DFT results

- InMe3 adsorbed on Ge(110), with one H on each top Ge atom, not dissociated, surface concentration 0.74E14 cm-2: r²SCAN+rVV10 shortest interfacial In-H bond, adsorbate In to substrate H 2.33 Å